r2SCAN predicts that BaWCu2 (Pmma) has a theoretical density of 8.13 g/cm3, an E_hull (compound itself excluded from the hull) of 80 meV per atom, a cohesion energy of 4.39 eV atom⁻¹ and a Fermi-level density of states of 0.48 per eV per atom.
r2SCAN+U gives Ni2WO6 (C2/c, no. 15) a computed band gap E_g of 0.0 eV.
r2SCAN predicts that Nb4Tc2O15 (P-1) has a theoretical density of 5.41 g/cm3 and a cohesion energy of 6.26 eV atom⁻¹.
r2SCAN+U+rVV10 predicts that Co2Sb2O5 (C2/c, no. 15) has a theoretical density of 6.15 g/cm3 and an E_hull (compound itself excluded from the hull) of 109 meV per atom.
AFQMC on cohesion (against r2SCAN) gives In2Si2O7 (C2/m, no. 12) a ΔE_coh (AFQMC − DFT) of 0.03 eV atom⁻¹.
r2SCAN gives RuNb2O6 (P21212) a ΔH_f of -2.4 eV atom⁻¹.
r2SCAN predicts that Tc7SiO24 (Pm-3m, no. 221) has a theoretical density of 4.50 g/cm3, an E_hull (compound itself excluded from the hull) of 130 meV per atom, a cohesion energy of 5.08 eV atom⁻¹ and a Fermi-level density of states of 0.22 per eV per atom.
r2SCAN+rVV10 predicts that SnS3 (P1) has a computed lowest direct bandgap of 1.15 eV.
r2SCAN+rVV10 gives Rb12GaGe4NbS18 (Cm) a computed band gap E_g of 0.8 eV.
r2SCAN+U predicts that VTcO4 (I41md, no. 109) has a theoretical density of 5.62 g/cm3, an E_hull (compound itself excluded from the hull) of -5 meV per atom and a Fermi-level density of states of 0.05 per eV per atom.
r2SCAN gives Cu2Zn3O4 (Pmc21, no. 26) a ΔH_f of -1.2 eV atom⁻¹.
r2SCAN predicts that Ni3PdPt2 (P4/mmm) has a volume of 13 A^3/atom.
LDA predicts that Nb3CrMn2Ge3 (Amm2, no. 38) has a ΔH_f of -0.4 eV atom⁻¹.
r2SCAN gives the (130) surface of Tc2MnB (Cmcm) a work function φ of 4.7 eV.
HSE06 predicts that ordered Mg3Sb1.5P0.5 (Ia-3, no. 206) has a computed band gap E_g of 1.6 eV.
r2SCAN+U+rVV10 gives FeTaO4 (P2/c, no. 13) a volume of 12 A^3/atom.